First-principles data

B-substituted 4H-SiC (P63mc, 2.08% of C atoms replaced, dopant density 1.0×10²¹ cm⁻³), periodic array of neutral dopants, site beside 4 Si (quasi-cubic), at the undoped r2SCAN lattice, site symmetry 3m by r2SCAN meta-GGA (remark: not checked against measurements; another form is close in energy, and other methods may prefer it) → mean nearest-neighbour distance of boron 1.926 Å, d_min(B–NN) 1.925 Å, max. B NN distance 1.926 Å, distance of B from the ideal lattice position 0.00 Å, average first-shell distance around the replaced atom in the undoped lattice 1.887 Å, mean linear eigenstrain of the cell 0.164 %
bulk InAs (F-43m) in which 3.12% of the indium sites are occupied by boron (impurity density 5.6×10²⁰ cm⁻³), neutral dopant in a periodic supercell, lattice parameters fixed at undoped r2SCAN+rVV10 values, -43m site symmetry by r2SCAN meta-GGA (remark: not checked against measurements) → mean nearest-neighbour distance of boron 2.188 Å, distance of B from the ideal lattice position 0.00 Å, average first-shell distance around the replaced atom in the undoped lattice 2.634 Å
SiGe (F-43m) with B on 3.12% of the Si sites (7.3×10²⁰ cm⁻³), ordered alloy, periodic array of neutral dopants, at the undoped r2SCAN lattice, site symmetry -43m by r2SCAN meta-GGA (remark: not checked against measurements) → mean nearest-neighbour distance of boron 2.152 Å, distance of B from the ideal lattice position 0.00 Å, average first-shell distance around the replaced atom in the undoped lattice 2.402 Å
B-substituted 4H-SiC (P63mc, 2.78% of Si atoms replaced, dopant density 1.3×10²¹ cm⁻³), periodic array of neutral dopants, site beside 4 C (hexagonal), at the undoped r2SCAN lattice, site symmetry 3m by r2SCAN meta-GGA (remark: not checked against measurements; another form is close in energy, and other methods may prefer it) → mean nearest-neighbour distance of boron 1.773 Å, d_min(B–NN) 1.754 Å, max. B NN distance 1.779 Å, distance of B from the ideal lattice position 0.02 Å, average first-shell distance around the replaced atom in the undoped lattice 1.888 Å, mean linear eigenstrain of the cell -0.279 %
B-doped Si (Fd-3m, 9.2×10²⁰ cm⁻³, 1.85 at.% substitutional B), periodic doping, neutral charge state, lattice vectors held at pristine r2SCAN values, -43m symmetry at the dopant by r2SCAN meta-GGA (remark: not checked against measurements) → mean nearest-neighbour distance of boron 2.107 Å, distance of B from the ideal lattice position 0.00 Å, average first-shell distance around the replaced atom in the undoped lattice 2.357 Å
bulk SiGe (F-43m) in which 0.926% of the germanium sites are occupied by boron (impurity density 2.2×10²⁰ cm⁻³), long-range-ordered alloy, periodic impurities in the neutral charge state, lattice vectors from r2SCAN before doping, defect point group -43m by r2SCAN meta-GGA (remark: not checked against measurements) → mean nearest-neighbour distance of boron 2.088 Å, distance of B from the ideal lattice position 0.00 Å, average first-shell distance around the replaced atom in the undoped lattice 2.402 Å
3C-SiC (F-43m) containing 1.5×10²¹ cm⁻³ of substitutional B_Si (3.12% of the Si sublattice), periodic doping, neutral charge state, lattice vectors held at pristine r2SCAN values, -43m symmetry at the dopant by r2SCAN meta-GGA (remark: not checked against measurements) → mean nearest-neighbour distance of boron 1.769 Å, distance of B from the ideal lattice position 0.00 Å, average first-shell distance around the replaced atom in the undoped lattice 1.887 Å
SiGe (F-43m) with B on 3.12% of the Ge sites (7.3×10²⁰ cm⁻³), ordered alloy, periodic array of neutral dopants, at the undoped r2SCAN lattice, site symmetry -43m by r2SCAN meta-GGA (remark: not checked against measurements) → mean nearest-neighbour distance of boron 2.097 Å, distance of B from the ideal lattice position 0.00 Å, average first-shell distance around the replaced atom in the undoped lattice 2.402 Å
heavily boron-doped silicon (Fd-3m, 3.12% of sites substituted, 1.5×10²¹ cm⁻³), periodic doping, neutral charge state, lattice vectors held at pristine r2SCAN values, -43m symmetry at the dopant by r2SCAN meta-GGA (remark: not checked against measurements) → mean nearest-neighbour distance of boron 2.095 Å, distance of B from the ideal lattice position 0.00 Å, average first-shell distance around the replaced atom in the undoped lattice 2.357 Å